Computed values

| compound | space group | system | theory | remark | result | experiment |
|---|---|---|---|---|---|---|
| HfNiBi | F-43m | -3% biaxial strain in the (110) plane | DFT-PBEsol | - | average volume per atom 19.1 Å3/atom | - |
| CaZnO2 | P-4m2 | - | AFQMC | - | cohesive energy 4.467 eV per atom | - |
| K2MoF5 | P4/mmm | - | r2SCAN+SOC | not the ground state; doubtful | m_h* (harmonic average over directions) 2.708 m_0 | - |
| KICl | P1 | - | MS0 | doubtful: it includes the strain energy of another functional's geometry | formation energy referenced to the C2/m phases of KCl2 and KI2 -34.65 meV per atom | - |
| LiCd2GaS4 | I-42m | - | DFT-PBEsol | - | calculated E_g^dir 1.957 eV | - |
| SnSi5 | I-4m2 | - | DFT (LDA) | - | average volume per atom 21.7 Å3/atom | - |
| Cd2SeO | P-4m2 | - | PET-OMat-S (machine-learned potential) | - | average volume per atom 22.6 Å3/atom | - |
| LaYPtCu | Amm2 | - | HSEsol | - | N(E) within ~0.2 eV of E_F 0.599 states/eV per atom; average band velocity magnitude at E_F 4.685 10⁵ m/s | - |
| AuIn2 | Fm-3m | - | SOGGA11 | - | wavenumber of the lowest-lying optical phonon at the Brillouin zone centre (negative if imaginary) 120.8 cm-1 | - |
| RbCuSe | P63/mmc | - | PET-OMat-S (machine-learned potential) | - | bulk modulus K 33 GPa | - |
| TiHfCAs | P63mc | on the lattice of TiNbCAs | DFT-PBEsol | - | calculated band gap E_g 0.00 eV | - |
| VW2N3 | R32 | - | HSE12 | - | calculated band gap E_g 0.00 eV | - |
| Pd5Mg | P-62m | on the lattice of Pd5Zn | DFT-PBEsol | - | orientationally averaged unscreened plasma frequency 4.043 eV; free-carrier plasma energy in the ab plane 4.214 eV; unscreened plasma frequency along c 3.675 eV; ⟨ρλ⟩ (orientational average) 11.35 10⁻¹⁶ Ω m²; basal-plane resistivity scaling figure of merit (ρ_0λ) 10.69 10⁻¹⁶ Ω m²; ρλ along the c-axis 12.94 10⁻¹⁶ Ω m² | - |
| LiZn2ScSe4 | I-42m | - | DFT-r2SCAN | without LO-TO splitting | highest phonon wavenumber at q = 0 (without LO–TO splitting) 349 cm-1 | - |
| CaGeP2 | I-42d | - | MS0 | - | calculated E_g^dir 2.194 eV | - |
| MgLaNi2Bi2 | P-3m1 | - | DFT-PBEsol | - | C33 102.6 GPa; C44 29.23 GPa; Poisson's ratio (Hill) 0.338; isotropic aggregate V_P 3.663 km s⁻¹; S-wave velocity of the polycrystalline material 1.814 km s⁻¹; Debye characteristic temperature from elastic data 219.9 K | - |
| pyrite-type ZnSe2 | - | - | DFT-HSE06 | doubtful: it includes the strain energy of another functional's geometry | enthalpy of formation -0.44 eV per atom | - |
| MnPd2Pb | Fm-3m | +2.4% biaxial strain in the (001) plane, other dimensions held | DFT (LDA) | - | calculated band gap E_g 0.00 eV | - |
| ReNbB2 | Amm2 | - | DFT-PBEsol | - | S-wave velocity of the polycrystalline material 3.848 km s⁻¹; Debye characteristic temperature from elastic data 583.1 K | - |
| Sc8In | I4/mmm | - | DFT-PBEsol | - | N(E) within ~0.2 eV of E_F 1.733 states/eV per atom; polycrystalline shear modulus in the Voigt-Reuss-Hill approximation 28.08 GPa; E_Hill 72.82 GPa; C11 103.1 GPa; C12 27.88 GPa; C13 48.38 GPa | - |
| In2Al3N5 | R3m | at 15 GPa | MGGAC | - | calculated E_g^dir 1.698 eV | - |
| ZrO2 | P42/nmc | at 20 GPa | PET-OMAD-S (machine-learned potential) | - | bulk modulus K 288 GPa | ZrO2 (phase not stated) at ambient pressure: bulk modulus 212 GPa |
| LaIn2NC2 | P-3m1 | - | MACE-MPA-0 (machine-learned potential) | - | polycrystalline shear modulus in the Voigt-Reuss-Hill approximation 38.58 GPa; E_Hill 102.5 GPa; C11 157.8 GPa; C12 70.31 GPa; C13 80.91 GPa; C33 119.0 GPa | - |
| HfZr3P4 | Pm-3m | - | DFT-PBEsol | - | wavenumber of the lowest-lying optical phonon at the Brillouin zone centre (negative if imaginary) 87.01 cm-1 | - |
| TiPdNiGa | F-43m | on the lattice of TiPdNiAl | M06-SX | - | net spin moment 0.00 Bohr magnetons per atom | - |
| MoSiGe | P3212 | - | DFT-r2SCAN | - | D_calc 7.694 g/cm³; average distance from each atom to its closest neighbor 2.601 Å; unit cell dimension a 4.692 Å; cell parameter along the c axis 6.678 Å; ⟨d_NN⟩ (Mo site, 10-fold coordination) 2.669 Å | - |
| Mg2Zn2S3Te | Amm2 | at 1 GPa | DFT-r2SCAN | - | average volume per atom 23.0 Å3/atom | - |
| CuAu2Zn | P4/mmm | - | DFT-HSE06 | doubtful | average band velocity magnitude at E_F 11.48 10⁵ m/s | - |
| NiPt2Fe | P4/mmm | - | DFT (LDA) | - | N(E) within ~0.4 eV of E_F 1.086 states/eV per atom; spin polarization ratio near the Fermi energy -46.38 %; maximum site-projected spin moment 3.027 μ_B | - |
| GaAl2P3 | P3m1 | +3% uniaxial strain along [0001] | HSE06@PBE | - | calculated band gap E_g 2.14 eV | - |
| Ba3O2S | P-3m1 | - | DFT-PBEsol | - | m_h* (harmonic average over directions) 0.852 m_0; polycrystalline shear modulus in the Voigt-Reuss-Hill approximation 30.35 GPa; E_Hill 78.54 GPa; C11 98.55 GPa; C12 47.10 GPa | - |
| MnBi2 | Pnnm | - | DFT-PBEsol | not the ground state | isotropic aggregate V_P 2.584 km s⁻¹; S-wave velocity of the polycrystalline material 1.587 km s⁻¹; Debye characteristic temperature from elastic data 178.8 K | - |